We ran rev-vdW-DF2 on Zr2CBr2 MXene and found that its formation energy is -1.34 eV per atom.
We ran DFT (r2SCAN) on manganese phosphide (MnP) (P63/mmc, #194) and found that its formation energy is -0.56 eV per atom. In the lab, MnP (Pnma) shows a formation enthalpy of -27 kcal/mol (298 K).
When LiAlSe2 (Pna21) is calculated with DFT (r2SCAN), the formation energy is -1.26 eV per atom.
We ran r2SCAN+rVV10 on Ag1 Cs6 Pb8 (R-3, #148) and found that its formation energy is -0.28 eV per atom.
When Al3 Ca1 Sr2 (R-3m, #166) is calculated with DFT (r2SCAN), the formation energy is -0.11 eV per atom.
When As1 N1 Nb2 (P63/mmc, #194) is calculated with DFT (r2SCAN), the formation energy is -0.85 eV per atom.
When Cs1 F2 Nb1 O2 (Amm2, #38) is calculated with r2SCAN+rVV10, the formation energy is -3.15 eV per atom.
We ran r2SCAN+rVV10 on Ca1 H6 Si1 (R-3m, #166) and found that its formation energy is -0.26 eV per atom.
We ran DFT (r2SCAN) on P2 Th1 (Pnma, #62) and found that its formation energy is -1.24 eV per atom.
When Fe1 Mo1 Ti2 (Fm-3m, #225) is calculated with DFT (r2SCAN), the formation energy is -0.07 eV per atom.
We ran DFT-PBEsol on Pb1 Se4 Zr3 (P-6m2, #187) and found that its formation energy is -1.22 eV per atom.
When LiN2 (I4/mmm) is calculated with DFT-PBE, the formation energy is -0.05 eV per atom.
When ScIn2P3S12 (I-4) is calculated with r2SCAN+rVV10, the formation energy is -0.63 eV per atom.
We ran rev-vdW-DF2 on F8 Si1 Sn2 (C2, #5) and found that its formation energy is -2.77 eV per atom.
When Ag2 Au1 Cu3 I6 (P-4m2, #115) is calculated with optB86b-vdW, the formation energy is -0.05 eV per atom.
When SrSnP (P4/nmm) is calculated with DFT (r2SCAN), the formation energy is -0.88 eV per atom.